Calculated properties

amorphous SiO2 after drying, with exposed, strained Si and a free OH coverage of 1.4 per nm², reaction O-H* + Ru(tmm)(CO)3 → O-Ru(CO)3(tmm·H)* (Ru(tmm)(CO)3 = tricarbonyl(trimethylenemethane)ruthenium) at a full inhibitor layer of (dimethylamino)trimethylsilane (bound by SiMe3(NMe2) → SiC3H9* + C2H6N*; 0.7 per nm²), 1.45 nm² slab cell, gas phase at 10 Pa
functional: transition-state theory on r²SCAN+rVV10
remark: not checked against measurements; one patch of a glass that a learned potential made; the product can fall back, so it assumes a further step that takes 1 s; the slab has a lower form; with estimated vibrations
common logarithm of the net per-site reaction rate in s⁻¹ at 150 °C, competition from other reactions ignored: -6.7
common logarithm of the net per-site reaction rate in s⁻¹ at 250 °C, competition from other reactions ignored: -7.3
common logarithm of the net per-site reaction rate in s⁻¹ at 350 °C, competition from other reactions ignored: -8.3

Cu(111) (clean surface), (tert-butylimido)tris(dimethylamido)tantalum adsorbed, slab cell with a surface area of 1.48 nm²
functional: transition-state theory on r²SCAN+rVV10
Arrhenius desorption activation energy of the intact molecule at 250 °C: 1.94 eV
log10 of the pre-exponential for desorption of the adsorbed molecule without reaction, in s⁻¹, at 250 °C: 22.7
log10 of the first-order rate constant for molecular desorption in s⁻¹ at 150 °C: -0.5
log10 of the first-order rate constant for molecular desorption in s⁻¹ at 250 °C: 4.0
log10 of the first-order rate constant for molecular desorption in s⁻¹ at 350 °C: 7.0
log10 of the first-order rate constant for molecular desorption in s⁻¹ at 450 °C: 9.1

bare TiN(100), reaction C4H7O2* → C4H7O* + O* at a full inhibitor layer of butanoic acid (bound by nPrCOOH → C4H7O2* + ½ H2; 5.6 per nm²), 1.78 nm² cell
functional: r²SCAN+rVV10
remark: this method missed its lab check on layers' densities and losses; the products may lie far above their lowest places
ΔE_r (products adsorbed on the surface): 2.12 eV

a-HfO2 with a surface OH coverage of 6.7 per nm², reaction O-[C4H12NSi]* + Hf(NEtMe)4 → O-Hf(NEtMe)3* + [C4H12NSi]NEtMe (Hf(NEtMe)4 = tetrakis(ethylmethylamido)hafnium) at a full inhibitor layer of bis(dimethylamino)dimethylsilane (bound by SiMe2(NMe2)2 + H* → SiC4H12N* + C2H7N; 1.7 per nm²), 1.19 nm² slab cell, gas phase at 10 Pa
functional: transition-state theory on ωB97M-V//r²SCAN+rVV10
remark: not checked against measurements; a higher saddle may lie on the way; from a constrained structure, not a true saddle; one patch of a glass that a learned potential made; other bonds change too; the true top may be higher; with estimated vibrations
common logarithm of the net per-site reaction rate in s⁻¹ at 150 °C, competition from other reactions ignored: -15.1
common logarithm of the net per-site reaction rate in s⁻¹ at 250 °C, competition from other reactions ignored: -13.3
common logarithm of the net per-site reaction rate in s⁻¹ at 350 °C, competition from other reactions ignored: -12.0

hydroxylated (-111) surface of monoclinic ZrO2, with 4.5 bridging OH groups per nm², (2,4-dimethylpentadienyl)(ethylcyclopentadienyl)ruthenium adsorbed, slab cell with a surface area of 1.33 nm²
functional: r²SCAN+rVV10
shift in the slab cell's dipole moment caused by adsorption (positive end towards vacuum counted as positive): 0.16 e Å
adsorption-energy ZPE correction: 0.03 eV
harmonic adsorption entropy at 250 °C and 1 bar: -196 J/(mol K)

tungsten (110) surface with an ordered (2×1) oxygen adlayer in three-fold hollows at half-monolayer coverage, full inhibitor layer of aniline (bound by aniline → C6H6N* + ½ H2), supercell area 1.70 nm², surface density 3.5 molecules per nm²
functional: RPBE//r²SCAN+rVV10
remark: r2SCAN+rVV10 missed its lab check on layers' densities and losses
reaction energy per molecule, averaged over the layer: 0.24 eV

bare Co(0001), bis(ethylcyclopentadienyl)ruthenium adsorbed on a full inhibitor layer of trimethoxy(propyl)silane (bound by Si(nPr)(OMe)3 → SiC6H15O3* + ½ H2; 1.4 per nm²), less one molecule per cell,, 1.47 nm² cell, gas at 10 Pa
functional: transition-state theory on r²SCAN+rVV10
remark: not checked against measurements; with estimated vibrations
log10(θ) at adsorption-desorption equilibrium for the intact molecule, 250 °C, reactions ignored: -1.5

a-Al2O3 with a surface OH coverage of 7.2 per nm², reaction O-H* + MoCl5 → O-MoCl4* + HCl at a full inhibitor layer of FC6H4NH2 (bound by FC6H4NH2 + OH* → C6H5NF* + H2O; 3.6 per nm²), less one molecule per cell,, 1.11 nm² slab cell, gas phase at 10 Pa
functional: transition-state theory on optB88-vdW//r²SCAN+rVV10
remark: not checked against measurements; one patch of a glass that a learned potential made; other bonds change too; the slab has a lower form; with estimated vibrations
common logarithm of the net per-site reaction rate in s⁻¹ at 250 °C, competition from other reactions ignored: 4.0
common logarithm of the net per-site reaction rate in s⁻¹ at 400 °C, competition from other reactions ignored: 3.3
common logarithm of the net per-site reaction rate in s⁻¹ at 550 °C, competition from other reactions ignored: 2.6

Si(100)-2×1:Cl, with a single Cl on every dimer atom, reaction MoCl5 → MoCl4* + Cl* (opening one of the surface's Si-Si bonds), slab cell with a surface area of 1.18 nm²
functional: rev-vdW-DF2//r²SCAN+rVV10
remark: r2SCAN+rVV10 missed its lab check on barriers; a spin crossing wasn't calculated
E_TS − E_IS, with the adsorbed state as initial state (IS): 1.78 eV
transition-state level, with the zero of energy at the separated reactants: 1.43 eV

Ru(0001) (clean surface), tricarbonyl(trimethylenemethane)ruthenium adsorbed on a full inhibitor layer of (dimethylamino)dimethyl(octyl)silane (bound by SiMe2(nOct)(NMe2) → SiC12H28N* + ½ H2; 1.9 per nm²), less one molecule per cell,, slab cell with a surface area of 1.57 nm²
functional: optB88-vdW//r²SCAN+rVV10
remark: not checked against measurements; it binds more strongly between the inhibitors; the reference layer relaxed to a lower form
energy change on adsorption of the intact molecule (negative if bound): -0.57 eV

θ-phase TaN(0001) capped by one monolayer of NH in the next N positions, reaction N-H* + SiMe3(NMe2) → N-SiMe3* + HNMe2 (SiMe3(NMe2) = (dimethylamino)trimethylsilane), slab cell with a surface area of 0.89 nm²
functional: RPBE//r²SCAN+rVV10
remark: not checked against measurements; a structure isn't fully relaxed; its electronic state is in doubt
reaction energy from the separated reactants to the adsorbed products: 0.90 eV
net reaction energy with reactants and products at infinite separation: 0.60 eV
reaction energy for desorption of the gaseous product: -0.30 eV

O-Ru(EtCp)*-modified a-Ta2O5 (4.7 OH per square nanometre), the chemisorbed product of O-H* + Ru(EtCp)(dmpd) → O-Ru(EtCp)* + Hdmpd, H2 adsorbed, slab cell with a surface area of 1.27 nm²
functional: HSE06-D3(BJ)//r²SCAN+rVV10
remark: not checked against measurements; a bond of the adsorbed molecule is much longer than in the gas; one patch of a glass that a learned potential made; the precursor's own reaction is doubtful; the slab has a lower form
energy change on adsorption of the intact molecule (negative if bound): -0.51 eV